First-principles data

| Crystal | Space group | Case | Method | Result |
|---|---|---|---|---|
| 2H-carborundum | P63mc, No. 186 | (0001) plane strained biaxially by +2% | GFN1-xTB (tight binding) | strain energy E_s 13.33 meV per atom; average in-plane stress (σ_xx + σ_yy)/2 (tensile > 0) 9.142 GPa |
| BaPbZr2O6 | Pmm2 | +3% uniaxial strain along [001] | vdW-DF | strain energy E_s 4.373 meV per atom; σ (uniaxial, tension positive) 2.554 GPa |